Formula; Functional; Energy change on exchange with a surface atom [eV]
one adsorbed Ga atom on an Cu(100) substrate; r2SCAN+rVV10; 0.274